Calculated properties

compound  case  method  remark  core-level O 1s binding energy (from the vacuum level of the adsorbate-free surface, calibrated to one measured line) [eV]  core-level O 1s binding-energy shift (relative to the substrate's own line) [eV]
amorphous SiO<sub>2</sub> surface with OH at an areal density of 4.1 nm⁻²  surface O atom (bonded to Si, and to In of the adsorbate; 0.4 Å below the adsorbate-free surface's top heavy atom; one of 2 alike) beside the adsorbed product of the step O-H* + O-InMe2* → (O)2InMe* + CH4 (earlier: InMe3 binds at O-H and loses Me as CH4), θ = 0.69 nm⁻²  PBEsol ΔSCF on r2SCAN+rVV10 geometries  its lab check passed, but had no case like this; one small patch, and a learned potential made the glass; the surface is metastable, as it has a lower form; the product may have lower forms  536.77  -1.39